{"compound": "CO on unpassivated Si(111) (2×2) with adatoms and rest atoms", "system": "coverage 0.65 × 10¹⁴ cm⁻², molecular state", "method": "rev-vdW-DF2//r²SCAN+rVV10", "remark": "the same calculation in r2SCAN+rVV10 missed its lab check; at best metastable, as a reacted form is lower in r2SCAN+rVV10", "adsorption energy (negative if bound) [eV]": -0.19}
{"compound": "H₂ adsorbate on Ru(0001) with an existing adlayer of 2.5 C5H4Me per nm²", "system": "cell cross-section 1.59 nm^2", "method": "rev-vdW-DF2", "remark": "this method missed its lab check on clean surfaces; an adsorbed state may be short-lived", "adsorption energy (negative if bound) [eV]": -0.36}
{"compound": "OH adsorbed on β-Si3N4(10-10) with 4.5 NH2 and 4.5 NH per nm²", "system": "coverage 0.76 per nm², intact", "method": "r²SCAN+rVV10", "remark": "not checked against measurements; at best metastable, as a reacted form is lower in r2SCAN+rVV10; a bond of the surface opens", "adsorption energy (negative if bound) [eV]": -1.22}
{"compound": "AsH₃ on bare h-La₂O₃(0001)", "system": "coverage 0.83 × 10¹⁴ cm⁻², molecular state", "method": "r²SCAN+rVV10", "remark": "not checked against measurements", "adsorption energy (negative if bound) [eV]": -0.36}
{"compound": "Rh(C₂H₄)₂(acetylacetonate) adsorbed on the Rh(111) surface pre-covered by 10.2 O atoms per nm²", "system": "1.57 nm² cell, acac: acetylacetonate", "method": "RPBE//rev-vdW-DF2", "remark": "the same calculation in rev-vdW-DF2 missed its lab check on clean surfaces; includes a transfer of charge that depends on the cell, and is probably overstated", "adsorption energy (negative if bound) [eV]": 0.43}
{"compound": "hexafluoroacetylacetone (enol) adsorbed on amorphous Al2O3 with 7.2 F per nm²", "system": "coverage 0.90 per nm², intact", "method": "ωB97M-V//r²SCAN+rVV10", "remark": "not checked against measurements; one small patch, and a learned potential made the glass; the surface is metastable, as it has a lower form", "adsorption energy (negative if bound) [eV]": -1.45}
{"compound": "adsorbed CH₃CH₂I on Mo(110) with preadsorbed CO at 10.7 per nm²", "system": "cell cross-section 1.12 nm^2", "method": "RPBE//rev-vdW-DF2", "remark": "the same calculation in rev-vdW-DF2 missed its lab check on clean surfaces", "adsorption energy (negative if bound) [eV]": 1.27, "change in adsorption energy from the clean surface (positive if weaker) [eV]": 1.83}
{"compound": "N2H4 adsorbed on Ir(111) precovered with 2.5 Me-amd per nm²", "system": "1.61 nm² cell, Me-amd: N,N'-dimethylacetamidinate", "method": "r²SCAN+rVV10//rev-vdW-DF2", "remark": "the same calculation in rev-vdW-DF2 missed its lab check on clean surfaces", "adsorption energy (negative if bound) [eV]": -1.46}
{"compound": "MoO₂Br₂ on Si-terminated Mo₃Si(110) with a preadsorbed CH₃ density of 7.4 × 10¹⁴ cm⁻²", "system": "cell cross-section 1.35 nm^2", "method": "RPBE//rev-vdW-DF2", "remark": "the same calculation in rev-vdW-DF2 missed its lab check on clean surfaces; the surface itself rearranges; the layer rearranges into a higher form than its reference, and a lower one may exist; the layer has a lower arrangement that the search missed", "adsorption energy (negative if bound) [eV]": 2.62}
{"compound": "AlCl₃ adsorbed on an Al/Ni-terminated NiAl(110) slab already carrying 3.0 Me-amd per nm²", "system": "1.64 nm² cell, Me-amd: N,N'-dimethylacetamidinate", "method": "rev-vdW-DF2", "remark": "this method missed its lab check on clean surfaces", "adsorption energy (negative if bound) [eV]": -0.89}
{"compound": "MoCl₅ on free-standing single-layer h-BN", "system": "coverage 0.74 × 10¹⁴ cm⁻², molecular state", "method": "rev-vdW-DF2//r²SCAN+rVV10", "remark": "not checked against measurements", "adsorption energy (negative if bound) [eV]": -0.46}
{"compound": "AlHMe2 adsorbed on bare monoclinic ZrO2(-111)", "system": "coverage 0.75 × 10¹⁴ cm⁻², molecular state", "method": "r²SCAN+rVV10", "remark": "not checked against measurements; counts from the monomer, though the vapour can be largely dimers", "adsorption energy (negative if bound) [eV]": -2.68}
{"compound": "adsorption system of H₂ on hydroxylated HfO₂(001) (monoclinic phase), 7.6 bridging OH nm^-2", "system": "coverage 0.95 × 10¹⁴ cm⁻², molecular state", "method": "HSE06-D3//r²SCAN+rVV10", "remark": "not checked against measurements", "adsorption energy (negative if bound) [eV]": -0.13}
{"compound": "atomic Cl on mixed-terminated (Ni/Si) NiSi(111) precovered with 1.7 CH₂CHCH₂ species per nm²", "system": "cell cross-section 1.16 nm^2", "method": "r²SCAN+rVV10//rev-vdW-DF2", "remark": "the same calculation in rev-vdW-DF2 missed its lab check on clean surfaces", "adsorption energy (negative if bound) [eV]": -4.05, "change in adsorption energy from the clean surface (positive if weaker) [eV]": -0.07}
{"compound": "TiCpCl3 adsorbed on Al-terminated Al3Ti(110) precovered with 8.6 Cl per nm²", "system": "cell cross-section 1.4 nm^2", "method": "rev-vdW-DF2", "remark": "this method missed its lab check on clean surfaces; the surface itself rearranges; an adsorbed state may be short-lived; may include a further rebuilding of the surface; the layer is metastable", "adsorption energy (negative if bound) [eV]": -0.55}
{"compound": "Al(CH3CH(CH2)CH3)3 adsorbed on Al-terminated RuAl(100) precovered with 13.6 O per nm²", "system": "cell cross-section 1.61 nm^2", "method": "RPBE//rev-vdW-DF2", "remark": "the same calculation in rev-vdW-DF2 missed its lab check on clean surfaces; the surface itself rearranges; the layer rearranges into a lower form than its reference; an adsorbed state may be short-lived; the search may have missed a lower arrangement of the layer; may include a further rebuilding of the surface", "adsorption energy (negative if bound) [eV]": 0.28}
{"compound": "HBr on unpassivated Ge(111) (2×2) with adatoms and rest atoms", "system": "coverage 0.60 × 10¹⁴ cm⁻², molecular state", "method": "HSE06-D3//r²SCAN+rVV10", "remark": "the same calculation in r2SCAN+rVV10 missed its lab check; at best metastable, as a reacted form is lower in r2SCAN+rVV10", "adsorption energy (negative if bound) [eV]": -0.42}
{"compound": "SiHCl₃ adsorbed on Si-terminated CoSi₂(111) with 16.1 × 10¹⁴ atoms/cm² of predeposited Si", "system": "cell cross-section 1.12 nm^2", "method": "optB88-vdW//rev-vdW-DF2", "remark": "the same calculation in rev-vdW-DF2 missed its lab check on clean surfaces", "adsorption energy (negative if bound) [eV]": -0.46, "change in adsorption energy from the clean surface (positive if weaker) [eV]": 0.03}
{"compound": "SiH₂I₂ on GaN(0001) with 75% of top Ga sites capped by OH and 25% by H₂O", "system": "coverage 0.95 × 10¹⁴ cm⁻², molecular state", "method": "rev-vdW-DF2//r²SCAN+rVV10", "remark": "not checked against measurements; the slab has an unscreened polarization field; the surface is metastable, as it has a lower form; at best metastable, as a reacted form is lower in r2SCAN+rVV10; a bond of the surface opens", "adsorption energy (negative if bound) [eV]": -0.60}
{"compound": "C₂H₆ on the bare In₀.₅Ga₀.₅As(110) surface", "system": "coverage 0.69 × 10¹⁴ cm⁻², molecular state", "method": "HSE06-D3//r²SCAN+rVV10", "remark": "the same calculation in r2SCAN+rVV10 missed its lab check; the alloy is an ordered stand-in", "adsorption energy (negative if bound) [eV]": -0.36}
{"compound": "AcOH/Nb(110) (clean surface)", "system": "coverage 0.81 × 10¹⁴ cm⁻², molecular state", "method": "r²SCAN+rVV10 in VASP", "remark": "this method missed its lab check; at best metastable, as a reacted form is lower in r2SCAN+rVV10", "adsorption energy (negative if bound) [eV]": -2.55}
{"compound": "TaCl₅ on clean Pt(111)", "system": "coverage 0.94 × 10¹⁴ cm⁻², molecular state", "method": "r²SCAN+rVV10 in VASP", "remark": "this method missed its lab check", "adsorption energy (negative if bound) [eV]": -2.24}
{"compound": "clean monoclinic WO₃(001) substrate after O₂ adsorption", "system": "coverage 0.92 × 10¹⁴ cm⁻², molecular state", "method": "rev-vdW-DF2//r²SCAN+rVV10", "remark": "not checked against measurements", "adsorption energy (negative if bound) [eV]": -0.20}
{"compound": "RhF₆ on the Al/Rh-terminated RhAl(110) surface at an initial Rh adatom coverage of 15.8 nm⁻²", "system": "cell cross-section 1.01 nm^2", "method": "r²SCAN+rVV10//rev-vdW-DF2", "remark": "the same calculation in rev-vdW-DF2 missed its lab check on clean surfaces; the surface itself rearranges; may include the slab's own magnetism; the program warned about an electronic state", "adsorption energy (negative if bound) [eV]": -5.11}
{"compound": "Al(Me-amd)(C₂H₅)₂ on the Al-terminated Ni₂Al₃(101̄1) surface", "system": "Me-amd: N,N'-dimethylacetamidinate", "method": "RPBE//rev-vdW-DF2", "remark": "the same calculation in rev-vdW-DF2 missed its lab check", "adsorption energy (negative if bound) [eV]": -0.40, "formation energy (against Al(s), CH4(g), NH3(g) and H2(g)) [eV]": 7.16}
{"compound": "EtOH adsorbed on fluorinated MgO(111), with 13.1 bridging F per nm²", "system": "coverage 1.09 × 10¹⁴ cm⁻², molecular state", "method": "RPBE-D3//r²SCAN+rVV10", "remark": "not checked against measurements", "adsorption energy (negative if bound) [eV]": -0.27}
{"compound": "SiMe3(NMe2) adsorbed on bare 4H-SiC(11-20)", "system": "coverage 0.93 × 10¹⁴ cm⁻², molecular state", "method": "HSE06-D3//r²SCAN+rVV10", "remark": "the same calculation in r2SCAN+rVV10 missed its lab check; at best metastable, as a reacted form is lower in r2SCAN+rVV10", "adsorption energy (negative if bound) [eV]": -2.04}
{"compound": "Al(CH3)2Cl adsorbed on Al-terminated θ-CuAl2(001) precovered with 2.2 Me-amd per nm²", "system": "1.83 nm² cell, Me-amd: N,N'-dimethylacetamidinate", "method": "r²SCAN+rVV10//rev-vdW-DF2", "remark": "the same calculation in rev-vdW-DF2 missed its lab check on clean surfaces; the layer rearranges into a lower form than its reference", "adsorption energy (negative if bound) [eV]": -1.69}
{"compound": "MoO₂Cl₂* on bixbyite In₂O₃(111) fluorinated to 10.1 F per nm²", "system": "coverage 0.56 × 10¹⁴ cm⁻², molecular state", "method": "r²SCAN+rVV10", "remark": "not checked against measurements; one of several forms of this termination; at best metastable, as a reacted form is lower in r2SCAN+rVV10", "adsorption energy (negative if bound) [eV]": -1.68}
{"compound": "Zr(CH3O)(MeCp)2(CH3) adsorbed on Si-terminated ZrSi2(021) (axes c < a < b)", "method": "RPBE//rev-vdW-DF2", "remark": "the same calculation in rev-vdW-DF2 missed its lab check", "adsorption energy (negative if bound) [eV]": 0.06, "formation energy (against Zr(s), CH4(g), H2O(g) and H2(g)) [eV]": 13.61}
{"compound": "WF₆ adsorbed on the silicon-terminated (112) face of tetragonal WSi₂ already carrying 14.5 silicon adatoms per square nanometer", "system": "cell cross-section 1.24 nm^2", "method": "rev-vdW-DF2", "remark": "this method missed its lab check on clean surfaces; an adsorbed state may be short-lived; the search may have missed a lower arrangement of the layer", "adsorption energy (negative if bound) [eV]": -0.44}
{"compound": "SiH₂Cl₂ on the bare RuO₂(110) surface", "system": "coverage 0.85 × 10¹⁴ cm⁻², molecular state", "method": "vdW-DF2", "remark": "the same calculation in r2SCAN+rVV10 missed its lab check; at best metastable, as a reacted form is lower in r2SCAN+rVV10", "adsorption energy (negative if bound) [eV]": -1.01}